Relaxed structures from a DFT study of Mg on Si's site at the C core of the basal 90° Shockley partial in SiC (P63mc)

They can include metastable forms and reference structures, such as a clean host or a free molecule. Learned potentials proposed many of the starting structures, and made any amorphous part.

The defect in the dipole's cell (C448MgSi447, net moment 2 μB), relaxed in r2SCAN:
896
Lattice="19.5527 -20.1928 -1.5565 17.7566 20.1928 1.5522 0 0 12.3107" pbc="T T T"
C 8.889 -5.504 -0.068
C 17.568 -17.965 -0.012
Si 19.362 -17.343 -0.007
C 19.45 -15.45 -0.007
Si 15.939 -14.793 -0.009
Si 21.244 -14.827 -0.006
C 15.969 -12.904 -0.01
C 21.282 -12.922 -0.008
Si 14.206 -12.272 -0.011
Si 19.514 -12.289 -0.009
Si 24.854 -12.308 -0.015
C 14.204 -10.4 -0.013
C 19.52 -10.396 -0.01
C 24.863 -10.393 -0.01
Si 12.429 -9.788 -0.015
Si 17.743 -9.765 -0.011
Si 23.084 -9.756 -0.009
Si 28.433 -9.762 -0.011
C 12.412 -7.915 -0.022
C 17.721 -7.872 -0.011
C 23.075 -7.843 -0.008
C 28.442 -7.829 -0.006
Si 8.882 -7.351 -0.038
Si 14.172 -7.282 -0.015
Si 19.49 -7.242 -0.009
Si 24.858 -7.201 -0.006
Si 30.234 -7.208 -0.015
C 14.132 -5.407 -0.013
C 19.438 -5.351 -0.009
C 24.829 -5.285 -0.002
C 30.259 -5.287 -0.019
Si 10.646 -4.889 -0.025
Si 5.406 -4.812 -0.024
Si 15.877 -4.749 -0.009
Si 21.202 -4.708 -0.009
Si 32.079 -4.691 -0.01
Si 26.618 -4.622 0.031
C 10.659 -3.062 -0.018
C 5.485 -2.928 -0.023
C 15.78 -2.859 -0.003
C 21.089 -2.811 -0.012
C 32.158 -2.784 -0.015
Si 13.995 -2.256 -0.003
Si 3.785 -2.239 0.01
Si 19.269 -2.199 -0.007
Si 24.646 -2.121 0.012
Si 30.372 -2.112 -0.027
C 13.802 -0.371 0.019
C 19.064 -0.313 -0.004
C 35.997 -0.305 -0.005
C 26.565 -2.684 0.089
C 4.045 -0.349 0.073
Si 5.928 0.244 0.127
Si 12.011 0.229 0.055
Si 27.177 0.543 0.361
Si 9.436 0.184 1.141
C 9.119 2.008 1.217
C 8.07 -3.024 1.35
Si 25.073 0.537 1.412
C 20.213 -17.983 1.536
Si 22.026 -17.367 1.542
C 22.115 -15.468 1.535
C 16.802 -15.432 1.529
Si 23.924 -14.857 1.531
Si 18.584 -14.808 1.53
C 13.325 -12.881 1.528
C 18.622 -12.912 1.529
C 23.954 -12.937 1.528
Si 16.857 -12.28 1.528
Si 22.181 -12.298 1.53
C 11.549 -10.408 1.525
C 16.859 -10.397 1.527
C 22.19 -10.394 1.53
C 27.541 -10.406 1.527
Si 9.773 -9.804 1.522
Si 15.085 -9.775 1.526
Si 20.409 -9.763 1.53
Si 25.761 -9.756 1.529
C 9.765 -7.941 1.508
C 15.063 -7.892 1.524
C 20.391 -7.861 1.53
C 25.762 -7.83 1.532
Si 11.53 -7.323 1.523
Si 16.825 -7.256 1.528
Si 22.167 -7.226 1.531
Si 27.548 -7.19 1.537
C 6.255 -5.456 1.512
C 11.51 -5.464 1.525
C 16.774 -5.371 1.53
C 22.119 -5.33 1.532
C 27.556 -5.267 1.547
Si 8.028 -4.872 1.451
Si 13.244 -4.787 1.525
Si 18.528 -4.727 1.531
Si 23.892 -4.678 1.534
Si 29.382 -4.659 1.534
C 2.877 -2.88 1.537
C 13.174 -2.9 1.535
C 18.417 -2.833 1.533
C 23.779 -2.781 1.535
C 29.451 -2.759 1.534
Si 6.367 -2.354 1.521
Si 11.404 -2.313 1.515
Si 16.614 -2.217 1.538
Si 21.941 -2.177 1.532
Si 33.112 -2.176 1.529
C 1.327 -0.322 1.55
C 21.7 -0.293 1.529
C 33.348 -0.281 1.505
Si 19.898 0.329 1.538
Si 35.155 0.337 1.527
Si 29.925 0.4 1.521
C 3.31 2.189 1.541
C 14.399 2.178 1.547
C 19.732 2.221 1.541
Si 10.781 2.745 1.489
Si 16.164 2.823 1.544
Si 21.472 2.868 1.539
Si 31.856 2.898 1.545
C 5.25 4.69 1.549
C 10.694 4.656 1.537
C 16.076 4.713 1.542
C 21.4 4.75 1.544
C 31.919 4.781 1.544
Si 7.069 5.313 1.542
Si 12.47 5.313 1.541
Si 17.842 5.357 1.542
Si 28.427 5.462 1.548
C 7.072 7.248 1.523
C 12.45 7.227 1.541
C 17.802 7.251 1.543
C 23.121 7.284 1.546
C 28.426 7.324 1.542
Si 10.66 7.86 1.543
Si 16.015 7.87 1.543
Si 21.343 7.889 1.544
Si 26.652 7.919 1.547
C 10.662 9.78 1.542
C 16.008 9.765 1.544
C 21.33 9.765 1.542
C 26.644 9.778 1.536
Si 14.229 10.401 1.545
Si 19.558 10.396 1.543
Si 24.867 10.385 1.538
C 14.25 12.31 1.548
C 19.571 12.286 1.544
C 24.866 12.251 1.533
Si 16.039 12.929 1.547
Si 21.346 12.898 1.54
C 16.092 14.823 1.549
C 21.387 14.778 1.541
Si 17.888 15.448 1.549
Si 27.658 -2.099 1.604
C 11.173 -0.434 1.573
C 16.402 -0.332 1.555
Si 3.135 0.299 1.57
Si 14.58 0.285 1.577
C 30.08 2.29 1.558
C 24.915 2.385 1.551
Si 5.152 2.775 1.572
Si 26.663 2.997 1.599
C 26.666 4.848 1.572
Si 23.148 5.407 1.55
C 17.996 17.344 1.554
Si 16.25 17.993 1.552
C 28.153 -0.24 1.725
C 6.729 -0.521 1.758
C 8.267 -0.508 2.432
Si 8.808 -2.346 2.89
Mg 7.887 2.684 2.862
Si 8.882 -7.336 3.042
C 8.878 -5.477 3.014
Si 10.617 -4.826 3.043
C 10.575 -2.932 3.047
Si 24.684 -2.124 3.045
C 24.413 -0.238 3.002
C 30.803 -0.249 3.017
Si 22.554 0.362 3.049
C 17.563 -17.965 3.069
Si 19.358 -17.342 3.074
C 19.447 -15.449 3.071
Si 15.949 -14.78 3.069
Si 21.241 -14.825 3.071
C 15.975 -12.896 3.068
C 21.28 -12.921 3.069
Si 14.209 -12.274 3.068
Si 19.512 -12.288 3.069
Si 24.854 -12.306 3.067
C 14.206 -10.403 3.066
C 19.519 -10.395 3.069
C 24.863 -10.392 3.068
Si 12.432 -9.792 3.063
Si 17.742 -9.766 3.067
Si 23.084 -9.755 3.068
Si 28.433 -9.76 3.068
C 12.418 -7.924 3.057
C 17.72 -7.874 3.067
C 23.075 -7.843 3.069
C 28.442 -7.828 3.077
Si 14.174 -7.282 3.061
Si 19.489 -7.242 3.069
Si 24.858 -7.202 3.07
Si 30.234 -7.207 3.078
C 14.134 -5.406 3.062
C 19.436 -5.352 3.07
C 24.832 -5.288 3.07
C 30.26 -5.288 3.085
Si 5.405 -4.817 3.061
Si 15.875 -4.746 3.068
Si 21.2 -4.709 3.07
Si 32.085 -4.699 3.076
Si 26.621 -4.625 3.076
C 5.486 -2.943 3.067
C 15.774 -2.853 3.075
C 21.084 -2.815 3.07
C 32.176 -2.801 3.08
C 26.572 -2.688 3.077
Si 3.766 -2.259 3.08
Si 13.983 -2.247 3.079
Si 19.266 -2.2 3.073
Si 30.406 -2.117 3.071
C 3.931 -0.382 3.113
C 13.707 -0.366 3.133
C 19.055 -0.315 3.072
C 35.988 -0.304 3.077
Si 5.708 0.237 3.146
Si 0.494 0.32 3.095
Si 17.253 0.312 3.083
Si 32.557 0.366 3.056
C 5.864 2.057 3.095
C 11.679 2.119 3.081
C 17.08 2.205 3.081
C 22.359 2.247 3.08
C 32.703 2.257 3.078
C 27.526 2.377 3.146
Si 13.464 2.783 3.086
Si 18.831 2.845 3.078
Si 24.072 2.933 3.101
Si 34.481 2.873 3.079
Si 29.277 3.002 3.091
C 13.385 4.682 3.081
C 18.747 4.731 3.08
C 7.974 4.808 3.065
C 24.033 4.802 3.099
C 29.299 4.852 3.083
Si 9.751 5.299 3.074
Si 15.161 5.336 3.082
Si 20.503 5.376 3.082
Si 25.783 5.449 3.106
Si 31.07 5.439 3.082
C 9.781 7.236 3.08
C 15.127 7.24 3.082
C 20.466 7.263 3.082
C 25.771 7.313 3.089
Si 7.981 7.854 3.078
Si 13.335 7.86 3.083
Si 18.685 7.879 3.082
Si 23.995 7.906 3.085
Si 29.311 7.922 3.082
C 13.333 9.769 3.085
C 18.673 9.765 3.082
C 23.984 9.771 3.078
Si 11.553 10.42 3.084
Si 16.898 10.399 3.083
Si 22.211 10.392 3.08
C 11.568 12.346 3.087
C 16.917 12.297 3.085
C 22.216 12.27 3.079
Si 18.698 12.917 3.084
Si 23.99 12.87 3.071
Si 13.365 12.95 3.086
C 18.749 14.805 3.086
C 13.409 14.852 3.087
Si 20.534 15.424 3.082
Si 15.219 15.466 3.088
C 15.321 17.365 3.089
Si 18.903 17.976 3.094
Si 11.826 0.222 3.171
Si 27.867 0.569 3.434
Si 8.312 0.215 4.249
Si 8.019 -4.863 4.549
C 8.054 -3 4.483
Si 29.975 0.543 4.484
C 20.207 -17.979 4.618
Si 22.014 -17.36 4.622
C 22.112 -15.464 4.612
C 16.8 -15.434 4.608
Si 23.92 -14.853 4.599
Si 18.583 -14.809 4.61
C 13.322 -12.887 4.607
C 18.621 -12.912 4.609
C 23.949 -12.937 4.605
Si 16.857 -12.28 4.608
Si 22.178 -12.297 4.607
C 11.55 -10.408 4.602
C 16.859 -10.396 4.607
C 22.19 -10.394 4.607
C 27.541 -10.401 4.607
Si 9.773 -9.805 4.596
Si 15.085 -9.773 4.604
Si 20.41 -9.762 4.607
Si 25.761 -9.754 4.607
C 9.765 -7.942 4.58
C 15.063 -7.89 4.602
C 20.393 -7.859 4.607
C 25.76 -7.828 4.61
Si 11.528 -7.318 4.586
Si 16.824 -7.255 4.605
Si 22.17 -7.224 4.608
Si 27.544 -7.181 4.615
C 6.256 -5.461 4.593
C 11.506 -5.453 4.578
C 16.773 -5.37 4.607
C 22.126 -5.324 4.609
C 27.533 -5.243 4.626
Si 13.248 -4.794 4.599
Si 18.527 -4.726 4.609
Si 23.904 -4.671 4.608
Si 29.337 -4.609 4.611
C 2.879 -2.875 4.624
C 13.182 -2.915 4.608
C 18.415 -2.833 4.611
C 23.812 -2.766 4.6
C 29.334 -2.631 4.606
Si 11.415 -2.356 4.617
Si 6.368 -2.297 4.601
Si 16.614 -2.216 4.614
Si 21.953 -2.175 4.603
Si 33.123 -2.176 4.61
C 1.34 -0.322 4.646
C 16.412 -0.331 4.621
C 21.703 -0.293 4.581
C 33.35 -0.283 4.608
Si 14.6 0.288 4.635
Si 19.897 0.329 4.602
Si 35.153 0.338 4.619
Si 25.118 0.391 4.596
C 14.409 2.181 4.621
C 19.727 2.22 4.616
C 24.96 2.286 4.631
C 30.135 2.39 4.622
Si 10.717 2.696 4.606
Si 5.162 2.765 4.624
Si 16.169 2.826 4.619
Si 21.466 2.868 4.616
Si 31.89 2.94 4.619
C 10.666 4.627 4.615
C 5.253 4.685 4.624
C 16.079 4.715 4.62
C 21.398 4.752 4.62
C 26.664 4.835 4.647
C 31.938 4.809 4.62
Si 7.07 5.313 4.588
Si 12.457 5.299 4.618
Si 17.844 5.358 4.62
Si 23.142 5.419 4.626
Si 28.426 5.452 4.631
C 7.071 7.249 4.628
C 12.443 7.219 4.622
C 17.803 7.252 4.621
C 23.117 7.291 4.623
C 28.426 7.318 4.622
Si 10.658 7.863 4.617
Si 16.016 7.871 4.621
Si 21.341 7.892 4.621
Si 26.652 7.918 4.625
C 10.661 9.782 4.625
C 16.008 9.766 4.622
C 21.328 9.767 4.619
C 26.644 9.776 4.614
Si 14.23 10.404 4.623
Si 19.557 10.397 4.621
Si 24.869 10.387 4.615
C 14.25 12.312 4.625
C 19.57 12.286 4.622
C 24.867 12.256 4.609
Si 16.039 12.929 4.624
Si 21.345 12.898 4.619
C 16.091 14.824 4.626
C 21.384 14.777 4.62
Si 17.888 15.449 4.626
C 17.995 17.346 4.633
Si 16.247 17.993 4.631
Si 27.383 -2.071 4.671
C 6.583 -0.409 4.678
Si 3.159 0.296 4.669
C 8.905 2.008 4.666
C 3.317 2.186 4.659
Si 26.668 2.978 4.673
C 11.029 -0.525 4.825
C 26.895 -0.233 4.788
C 9.491 -0.532 5.48
Si 8.964 -2.382 5.96
C 17.566 -17.964 6.147
Si 15.938 -14.792 6.146
Si 21.242 -14.823 6.15
C 15.969 -12.903 6.145
C 21.281 -12.92 6.148
Si 14.206 -12.272 6.144
Si 19.512 -12.288 6.147
Si 24.852 -12.312 6.141
C 14.204 -10.4 6.142
C 19.52 -10.395 6.146
C 24.865 -10.397 6.145
Si 12.429 -9.787 6.14
Si 17.743 -9.765 6.145
Si 23.084 -9.758 6.146
Si 28.434 -9.76 6.145
C 12.411 -7.914 6.133
C 17.721 -7.872 6.144
C 23.076 -7.844 6.147
Si 8.882 -7.349 6.116
Si 14.171 -7.28 6.141
Si 19.49 -7.241 6.146
Si 24.858 -7.201 6.149
Si 30.234 -7.207 6.142
C 8.888 -5.501 6.086
C 14.13 -5.404 6.143
C 19.438 -5.351 6.147
C 30.259 -5.287 6.137
Si 10.641 -4.88 6.13
Si 5.405 -4.811 6.13
Si 15.875 -4.747 6.146
Si 21.202 -4.708 6.147
Si 32.079 -4.691 6.145
C 10.647 -3.045 6.138
C 5.485 -2.927 6.132
C 21.089 -2.811 6.144
C 32.158 -2.784 6.141
Si 19.269 -2.198 6.148
Si 30.372 -2.112 6.128
C 24.248 -0.26 6.105
C 30.637 -0.218 6.082
Si 22.495 0.354 6.131
Si 32.496 0.374 6.128
C 11.715 2.127 6.15
Si 7.942 2.735 6.115
C 7.959 4.654 6.138
Si 9.762 5.284 6.147
Si 19.359 -17.341 6.153
C 19.449 -15.448 6.15
C 28.442 -7.829 6.15
C 24.829 -5.286 6.153
Si 26.618 -4.622 6.187
C 15.776 -2.856 6.153
C 26.565 -2.684 6.244
Si 13.99 -2.252 6.154
Si 3.784 -2.239 6.163
Si 24.647 -2.121 6.167
C 13.791 -0.365 6.178
C 4.046 -0.348 6.226
C 19.063 -0.313 6.151
C 35.996 -0.305 6.154
Si 11.998 0.234 6.219
Si 0.488 0.323 6.172
Si 17.247 0.312 6.163
C 6.089 2.14 6.187
C 17.077 2.204 6.161
C 22.351 2.247 6.151
C 32.691 2.258 6.157
C 27.514 2.356 6.224
Si 13.482 2.798 6.155
Si 18.831 2.842 6.158
Si 24.068 2.937 6.153
Si 34.477 2.87 6.161
Si 29.268 2.953 6.176
C 13.392 4.691 6.158
C 18.747 4.729 6.159
C 24.031 4.803 6.158
C 29.293 4.822 6.168
Si 15.166 5.34 6.158
Si 20.503 5.375 6.16
Si 25.783 5.447 6.179
Si 31.063 5.429 6.16
C 9.76 7.216 6.154
C 15.129 7.242 6.16
C 20.466 7.263 6.16
C 25.771 7.311 6.166
Si 7.975 7.87 6.155
Si 13.337 7.86 6.158
Si 18.685 7.879 6.16
Si 23.995 7.906 6.162
Si 29.311 7.924 6.159
C 13.336 9.767 6.161
C 18.673 9.765 6.16
C 23.984 9.771 6.156
Si 11.556 10.416 6.163
Si 16.898 10.399 6.161
Si 22.211 10.392 6.157
C 11.574 12.335 6.166
C 16.917 12.297 6.163
C 22.217 12.27 6.157
Si 13.368 12.948 6.166
Si 18.698 12.917 6.162
Si 23.99 12.868 6.15
C 13.415 14.849 6.169
C 18.748 14.806 6.164
Si 20.534 15.426 6.164
Si 15.222 15.465 6.167
C 15.328 17.364 6.171
Si 18.904 17.977 6.176
Si 5.928 0.245 6.271
Si 27.178 0.543 6.516
Si 9.405 0.21 7.353
C 8.068 -3.026 7.508
Si 8.027 -4.875 7.606
Si 25.073 0.537 7.568
C 8.972 2.099 7.585
C 20.222 -17.98 7.692
Si 22.036 -17.363 7.697
C 22.116 -15.466 7.69
C 16.801 -15.431 7.685
Si 23.921 -14.854 7.686
Si 18.582 -14.806 7.686
C 13.325 -12.881 7.684
C 18.62 -12.911 7.685
C 23.952 -12.94 7.683
Si 16.856 -12.28 7.683
Si 22.179 -12.297 7.686
C 11.549 -10.408 7.68
C 16.859 -10.397 7.682
C 22.191 -10.394 7.685
C 27.541 -10.408 7.683
Si 9.773 -9.804 7.676
Si 15.085 -9.774 7.681
Si 20.409 -9.763 7.685
Si 25.761 -9.758 7.685
C 9.765 -7.941 7.662
C 15.063 -7.892 7.678
C 20.392 -7.862 7.685
C 25.762 -7.832 7.687
Si 11.529 -7.321 7.677
Si 16.825 -7.256 7.683
Si 22.168 -7.228 7.686
Si 27.549 -7.19 7.692
C 6.255 -5.456 7.668
C 11.508 -5.46 7.678
C 16.774 -5.371 7.684
C 22.12 -5.331 7.687
C 27.555 -5.267 7.703
Si 13.242 -4.784 7.68
Si 18.528 -4.726 7.686
Si 23.892 -4.678 7.689
Si 29.382 -4.659 7.689
C 2.883 -2.872 7.696
C 13.168 -2.894 7.691
C 18.417 -2.833 7.688
C 23.779 -2.781 7.69
C 29.45 -2.758 7.689
Si 6.366 -2.356 7.677
Si 11.394 -2.306 7.675
Si 16.613 -2.216 7.693
Si 21.941 -2.177 7.687
Si 33.112 -2.176 7.685
C 11.157 -0.419 7.737
C 1.337 -0.318 7.708
C 16.401 -0.331 7.71
C 21.701 -0.293 7.684
C 33.348 -0.281 7.661
Si 3.148 0.303 7.724
Si 14.578 0.286 7.733
Si 19.899 0.329 7.693
Si 35.154 0.338 7.685
Si 29.925 0.4 7.677
C 3.342 2.194 7.712
C 14.398 2.178 7.705
C 19.733 2.221 7.695
C 30.08 2.29 7.713
C 24.915 2.385 7.706
Si 5.176 2.796 7.703
Si 10.761 2.761 7.673
Si 16.164 2.823 7.7
Si 21.473 2.868 7.694
Si 31.855 2.898 7.7
C 5.246 4.698 7.698
C 10.693 4.662 7.691
C 16.076 4.713 7.698
C 21.401 4.751 7.699
C 26.666 4.848 7.727
C 31.918 4.782 7.699
Si 7.056 5.31 7.674
Si 12.474 5.316 7.697
Si 17.843 5.357 7.698
Si 23.149 5.407 7.705
Si 28.427 5.462 7.703
C 7.077 7.233 7.691
C 12.447 7.228 7.698
C 17.802 7.251 7.699
C 23.121 7.284 7.701
C 28.426 7.324 7.697
Si 10.655 7.853 7.696
Si 16.015 7.87 7.699
Si 21.343 7.889 7.699
Si 26.652 7.919 7.702
C 10.66 9.774 7.701
C 16.009 9.765 7.7
C 21.33 9.766 7.697
C 26.644 9.778 7.691
Si 14.23 10.402 7.701
Si 19.558 10.397 7.698
Si 24.867 10.386 7.693
C 14.251 12.309 7.704
C 19.571 12.286 7.699
C 24.866 12.252 7.688
Si 16.039 12.929 7.703
Si 21.346 12.899 7.697
C 16.092 14.823 7.705
C 21.387 14.778 7.697
Si 17.888 15.448 7.705
C 17.996 17.344 7.713
Si 16.25 17.993 7.71
Si 27.657 -2.099 7.759
Si 26.663 2.997 7.755
C 6.739 -0.524 7.91
C 28.153 -0.24 7.881
C 8.273 -0.531 8.615
Si 8.805 -2.358 9.054
Si 7.938 2.722 9.129
C 17.563 -17.964 9.221
Si 19.357 -17.34 9.225
C 19.448 -15.447 9.225
Si 15.948 -14.78 9.224
Si 21.241 -14.823 9.227
C 15.975 -12.896 9.224
C 21.28 -12.92 9.224
Si 14.209 -12.274 9.224
Si 19.511 -12.288 9.224
Si 24.856 -12.317 9.221
C 14.206 -10.403 9.221
C 19.519 -10.395 9.224
C 24.867 -10.4 9.224
Si 12.432 -9.792 9.217
Si 17.742 -9.766 9.223
Si 23.086 -9.759 9.225
Si 28.434 -9.761 9.224
C 12.418 -7.925 9.21
C 17.72 -7.874 9.222
C 23.077 -7.846 9.225
C 28.442 -7.829 9.231
Si 8.882 -7.339 9.197
Si 14.174 -7.282 9.215
Si 19.49 -7.243 9.224
Si 24.859 -7.202 9.226
Si 30.234 -7.207 9.233
C 8.878 -5.481 9.169
C 14.134 -5.406 9.215
C 19.436 -5.352 9.225
C 24.832 -5.289 9.225
C 30.26 -5.288 9.24
Si 5.407 -4.817 9.217
Si 10.616 -4.83 9.199
Si 15.875 -4.746 9.223
Si 21.2 -4.709 9.225
Si 32.085 -4.699 9.231
Si 26.621 -4.625 9.231
C 5.491 -2.941 9.224
C 10.574 -2.937 9.204
C 15.775 -2.853 9.229
C 21.084 -2.816 9.225
C 32.176 -2.801 9.235
C 26.572 -2.688 9.233
Si 3.781 -2.247 9.235
Si 13.983 -2.247 9.235
Si 19.267 -2.2 9.228
Si 24.684 -2.124 9.2
Si 30.406 -2.117 9.227
C 19.056 -0.315 9.226
C 35.992 -0.302 9.233
C 24.413 -0.238 9.157
C 30.802 -0.249 9.173
Si 17.255 0.312 9.237
Si 22.554 0.362 9.204
Si 32.556 0.366 9.211
C 6.062 2.132 9.228
C 11.675 2.119 9.238
C 17.085 2.204 9.234
C 22.359 2.248 9.235
C 32.7 2.257 9.234
Si 13.464 2.782 9.243
Si 18.834 2.845 9.232
Si 34.478 2.874 9.235
Si 29.276 3.002 9.247
C 7.954 4.643 9.192
C 13.384 4.681 9.237
C 18.748 4.731 9.235
C 29.299 4.852 9.238
Si 9.761 5.276 9.227
Si 15.162 5.335 9.238
Si 20.504 5.376 9.237
Si 31.07 5.439 9.238
C 9.76 7.207 9.235
C 15.126 7.239 9.238
C 20.467 7.263 9.237
C 25.771 7.313 9.245
Si 7.978 7.859 9.233
Si 13.334 7.859 9.239
Si 18.686 7.879 9.237
Si 23.995 7.906 9.24
Si 29.311 7.922 9.237
C 13.334 9.768 9.24
C 18.674 9.766 9.237
C 23.984 9.771 9.233
Si 11.553 10.417 9.24
Si 16.899 10.399 9.239
Si 22.211 10.392 9.235
C 11.568 12.344 9.243
C 16.918 12.298 9.24
C 22.217 12.27 9.234
Si 13.366 12.95 9.241
Si 18.699 12.918 9.239
Si 23.989 12.87 9.227
C 18.751 14.807 9.242
C 13.409 14.852 9.242
Si 20.537 15.428 9.239
Si 15.219 15.466 9.244
C 15.321 17.366 9.246
C 3.968 -0.35 9.267
C 13.708 -0.366 9.288
Si 5.765 0.241 9.302
Si 11.828 0.219 9.333
Si 0.499 0.322 9.251
C 27.525 2.377 9.302
Si 24.072 2.933 9.256
C 24.033 4.802 9.255
Si 25.783 5.449 9.261
Si 18.907 17.979 9.25
Si 27.867 0.569 9.59
Si 8.344 0.208 10.437
C 8.051 -3.017 10.639
Si 29.974 0.543 10.639
C 8.802 2.071 10.633
C 9.765 -7.944 10.736
Si 11.528 -7.322 10.741
C 6.254 -5.465 10.749
C 11.509 -5.459 10.731
Si 8.017 -4.872 10.705
C 21.703 -0.293 10.737
C 20.21 -17.979 10.76
Si 22.019 -17.361 10.766
C 22.115 -15.465 10.763
C 16.801 -15.433 10.763
Si 23.924 -14.857 10.767
Si 18.583 -14.809 10.765
C 13.322 -12.887 10.762
C 18.621 -12.913 10.764
C 23.951 -12.94 10.759
Si 16.857 -12.28 10.764
Si 22.179 -12.298 10.762
C 11.55 -10.408 10.757
C 16.859 -10.397 10.762
C 22.191 -10.395 10.763
C 27.541 -10.405 10.758
Si 9.773 -9.806 10.752
Si 15.085 -9.773 10.759
Si 20.41 -9.762 10.763
Si 25.761 -9.756 10.763
C 15.062 -7.89 10.757
C 20.393 -7.86 10.762
C 25.761 -7.829 10.765
Si 16.824 -7.256 10.76
Si 22.17 -7.225 10.764
Si 27.544 -7.182 10.771
C 16.773 -5.371 10.762
C 22.126 -5.325 10.764
C 27.533 -5.244 10.781
Si 13.25 -4.799 10.754
Si 18.528 -4.727 10.764
Si 23.904 -4.671 10.763
Si 29.337 -4.609 10.766
C 2.885 -2.867 10.775
C 13.189 -2.921 10.762
C 18.416 -2.834 10.766
C 23.812 -2.766 10.755
C 29.334 -2.631 10.762
Si 11.422 -2.368 10.773
Si 6.374 -2.299 10.761
Si 16.616 -2.218 10.768
Si 21.953 -2.175 10.758
Si 33.123 -2.176 10.765
Si 27.383 -2.071 10.826
C 6.595 -0.405 10.844
C 1.351 -0.318 10.798
C 16.417 -0.332 10.774
C 33.35 -0.282 10.763
Si 3.175 0.298 10.826
Si 14.607 0.287 10.788
Si 19.897 0.329 10.757
Si 35.153 0.339 10.773
Si 25.118 0.391 10.752
C 3.36 2.188 10.795
C 14.422 2.18 10.768
C 19.728 2.22 10.771
C 24.96 2.286 10.786
C 30.135 2.39 10.778
Si 10.695 2.678 10.756
Si 5.202 2.78 10.797
Si 16.176 2.826 10.771
Si 21.466 2.868 10.772
Si 31.888 2.94 10.775
Si 26.668 2.978 10.829
C 10.66 4.616 10.771
C 5.256 4.686 10.781
C 16.081 4.715 10.774
C 21.398 4.752 10.776
C 26.664 4.835 10.803
C 31.937 4.81 10.775
Si 7.067 5.287 10.762
Si 12.456 5.293 10.775
Si 17.845 5.358 10.775
Si 23.142 5.419 10.782
Si 28.426 5.452 10.786
C 7.082 7.219 10.767
C 12.439 7.215 10.775
C 17.804 7.253 10.775
C 23.117 7.291 10.778
C 28.426 7.318 10.778
Si 10.652 7.851 10.776
Si 16.017 7.871 10.776
Si 21.341 7.892 10.776
Si 26.652 7.918 10.78
C 10.659 9.773 10.777
C 16.009 9.766 10.777
C 21.328 9.767 10.774
C 26.644 9.776 10.769
Si 14.23 10.404 10.778
Si 19.557 10.397 10.776
Si 24.868 10.387 10.771
C 14.251 12.312 10.78
C 19.57 12.286 10.777
C 24.867 12.255 10.765
Si 16.04 12.93 10.779
Si 21.345 12.898 10.774
C 16.093 14.825 10.781
C 21.386 14.778 10.775
Si 17.889 15.451 10.782
C 17.998 17.349 10.788
Si 16.248 17.994 10.786
C 26.895 -0.233 10.943
C 11.042 -0.541 10.975
C 9.498 -0.588 11.626
Si 8.978 -2.396 12.104
C 30.637 -0.218 12.237
Si 7.976 2.704 12.24
C 24.247 -0.26 12.26
Si 0.489 0.323 12.323
Si 17.248 0.311 12.318
Si 22.494 0.354 12.286
Si 32.496 0.374 12.282
C 11.747 2.12 12.275
C 17.079 2.204 12.315
C 22.351 2.247 12.307
C 32.692 2.258 12.312
Si 13.495 2.797 12.298
Si 18.831 2.842 12.313
Si 24.067 2.937 12.308
Si 34.477 2.87 12.315
Si 29.268 2.953 12.332
C 7.964 4.635 12.299
C 13.394 4.69 12.311
C 18.747 4.729 12.314
C 24.031 4.803 12.314
C 29.293 4.822 12.324
Si 9.762 5.275 12.312
Si 15.166 5.341 12.312
Si 20.504 5.375 12.315
Si 25.783 5.446 12.335
Si 31.063 5.429 12.316
C 9.761 7.211 12.314
C 15.13 7.242 12.313
C 20.467 7.262 12.315
C 25.771 7.311 12.321
Si 7.978 7.864 12.309
Si 13.337 7.858 12.313
Si 18.685 7.879 12.315
Si 23.995 7.906 12.317
Si 29.311 7.923 12.314
C 13.336 9.766 12.314
C 18.673 9.765 12.315
C 23.984 9.77 12.311
Si 11.556 10.415 12.316
Si 16.899 10.399 12.316
Si 22.211 10.391 12.313
C 11.575 12.335 12.319
C 16.918 12.298 12.318
C 22.216 12.268 12.312
Si 13.368 12.948 12.32
Si 18.699 12.918 12.317
Si 23.989 12.865 12.306
C 13.415 14.849 12.323
C 18.75 14.808 12.319
Si 20.537 15.43 12.317
Si 15.222 15.465 12.322
C 15.328 17.364 12.325
Si 18.908 17.98 12.33
C 6.098 2.136 12.353
C 27.514 2.356 12.38
